First-principles data

| Crystal | Space group | Theory | Result |
|---|---|---|---|
| rhombohedral LaPt$_{4}$Ga$_{2}$Al | R$\bar{3}$m, No. 166 | r²SCAN | shear modulus 53.6 GPa; Young's modulus 143 GPa; Poisson ratio 0.33; density 12.7 g/cm³; hydrostatic bulk modulus 138 GPa; universal anisotropy index 0.11 |
| trigonal Nb$_{3}$TeI$_{3}$Cl$_{4}$ | P3m1, No. 156 | r²SCAN+rVV10 shifted to the HSE06 gap | calculated onset above band gap 0.02 eV; onset of direct absorption at 10 per μm 1.85 eV; direct absorption at 589 nm 3.9 per μm; efficiency of an ideal solar cell 0.5 μm thick by direct absorption 30.1 % |